Computed values

Compound & Space group & Case & Theory & Remark & m_e* [m_0] \\
\hline
Ba3Sc2O5F2 & No. 139 & - & DFT (PBEsol) & - & 0.73 \\
emplectite CuBiS2 & - & +3.6% biaxial strain in the (001) plane & RPBE & - & 0.37 \\
Na4GeO3 & Cc & - & r2SCAN meta-GGA & - & 1.62 \\
Al2AsSb & P-4m2 & - & r2SCAN meta-GGA & - & 0.19 \\
HgSiCS & No. 156 & - & RPBE & doubtful: the gap is so narrow that the bands may be inverted & 0.08 \\
Ge3Hf3N8 & No. 5 & - & DFT (PBEsol) & - & 0.61 \\
Na2NbSbO6 & No. 148 & R-3 order with 100% unlike pairs & DFT (PBE) & - & 0.62 \\
ordered Hf0.5Ti0.5O2 & No. 125 & -0.8% biaxial strain in the (001) plane & DFT (PBEsol) & doubtful & 1.50 \\
ordered Mg0.5Zn1.5BeSe3 & No. 157 & - & DFT (PBE) & - & 0.16 \\
BiAlO3 & R3m & - & LDA (VWN) & - & 0.30 \\
SiGe5N8 & Pm & +1.5% biaxial strain in the (001) plane, other dimensions held & vdW-DF2 & - & 0.28 \\
3R beta-CuCNS & No. 160 & - & DFT (PBEsol) & - & 1.37 \\
cristobalite-type BPO4 & I-4 & -0.5% uniaxial strain along [100] & r2SCAN+D4 & - & 0.56 \\
ordered Sr0.5Ca0.5ZrO3 & No. 65 & - & DFT (PBEsol) & - & 0.52 \\
Zn2PI & No. 156 & - & PBE+D3(BJ) & - & 0.18 \\
ordered In0.5Ga0.5Se0.5Te0.5 & No. 160 & - & DFT-LDA & doubtful: the gap is so narrow that the bands may be inverted & 0.05 \\